When orthorhombic barium orthosilicate (temp. 300 K) is calculated with r2SCAN, the frequency below which heat is carried in 100 nm grains (50%) is 54 cm-1 and the frequency below which heat is carried in 100 nm grains (90%) is 255 cm-1.

We ran r2SCAN+U on Mn3Na2Cl8 [No. 166] (temp. 300 K) and found that its frequency below which heat is carried in 100 nm grains (50%) is 46 cm-1 and its frequency below which heat is carried in 100 nm grains (90%) is 140 cm-1.

We ran r2SCAN+U on thallium jarosite (TlFe3S2O14H6) (temp. 300 K) and found that its frequency below which heat is carried in 100 nm grains (50%) is 60 cm-1 and its frequency below which heat is carried in 100 nm grains (90%) is 262 cm-1.

When Pt4TiHf2Sb4 [No. 121] (temp. 600 K) is calculated with r2SCAN, the frequency below which heat is carried in 100 nm grains (50%) is 53 cm-1 and the frequency below which heat is carried in 100 nm grains (90%) is 105 cm-1.